- tetragonal GaKF₄ [I-4m2], In_Ga center, 1-in-5 replacement: r²SCAN+D3(BJ) (remark: doubtful: it includes the strain energy of another functional's geometry) substitution energy 0.88 eV
- monoclinic Au₄Ti [C2/m], Ag_Au center, 1-in-24 replacement: AM05 (remark: doubtful: it includes the strain energy of another functional's geometry) substitution energy 0.23 eV
- rhombohedral SnAgSe₂ [R-3m], Cl_Se center, 1-in-14 replacement: PET-OMat-S (machine-learned potential) substitution energy -0.76 eV
- CuPt-type GaInP₂, Si_P center (next to 3 Ga and 1 In), +1.5% equibiaxial strain in (0001) ∥ cubic {111}, replacing 1 in every 14: DFT (PBEsol) (remark: doubtful: it includes the strain energy of another functional's geometry) substitution energy 1.56 eV
- cubic Ti₄C₃N [Pm-3m], F_N center, 1-in-4 replacement: SevenNet-l3i5 (machine-learned potential) substitution energy -1.47 eV
- half-Heusler CoNbSb [F-43m], As_Sb center, 1-in-8 replacement: MACE-MPA-0 (machine-learned potential) substitution energy -0.08 eV
- GaAl3O6 [R-3], Pb substituting for Ga, 1 in 4: DFT (PBEsol) (remark: doubtful: it includes the strain energy of another functional's geometry) substitution energy 5.03 eV
- vacancy-ordered double perovskite SnRb₂Br₆, Ba_Rb center, 1-in-8 replacement: DFT (PBEsol) substitution energy -1.89 eV